Computed values

* CdZn7O8 (P3m1), neutral Zn vacancy defect (site 3 of 7), supercell of 48 atoms: r²SCAN average displacement of first-nearest-neighbor atoms away from the defect site 0.292 Å, largest atomic shift in the host crystal 0.358 Å
* Ca2MgAg3Al4 (P-4m2), neutral Al-on-Ca antisite defect, supercell of 30 atoms: mBEEF DOS near EF (about ±0.4 eV) 0.411 states/eV per atom
* Nb8InHgAl2C4 (Imm2): r²SCAN mass per unit volume 7.921 g/cm^3, mean nearest-neighbour distance 2.371 Å, lattice parameter along the a axis 3.150 Å, lattice parameter b 28.29 Å, lattice constant c 5.460 Å, average distance between Hg and its 12 nearest neighbours 3.097 Å
* Nb8Au (I4/mmm), (100) surface, 4.8 Å film: r2SCAN+SOC work function 3.60 eV
* ZrCoSi(100) surface (P4/nmm), thickness t = 16.7 Å: LDA (remark: doubtful: it includes the strain energy of another functional's geometry) E_surf 2.58 J/m²
* bcc In, Na on a lattice site, site fraction 1/32: PBEsol (remark: doubtful) substitution energy -0.55 eV
* NiAu3(110) surface (P4/mmm), thickness t = 10.2 Å: EAM (force field) E_surf 1.15 J/m²
* SrPtGa (P-6m2), Cd substituting for Ga, 1 in 8: r²SCAN lattice parameter along the a axis 4.375 Å, lattice constant c 4.408 Å, mean dopant–neighbour distance over the 3 closest atoms 2.708 Å, ΔV_atom/V_atom 0.347 %
* ZrFe6Ge6(10-11) surface (P6/mmm), thickness t = 3.8 Å: PBEsol+DMFT (remark: not the ground state) calculated bandgap energy 0.00 eV
* Sr2Pd (I4/mmm), Au-on-Pd substitution, site fraction 1/9: SOGGA (remark: doubtful: it includes the strain energy of another functional's geometry) substitution energy -0.37 eV
* LiVSi2O6 pyroxene: HSE06 largest on-site spin moment 1.646 μ_B
* TiNi4(110) surface (I4/m), thickness t = 11.9 Å: WC (remark: doubtful: it includes the strain energy of another functional's geometry) E_surf 2.92 J/m²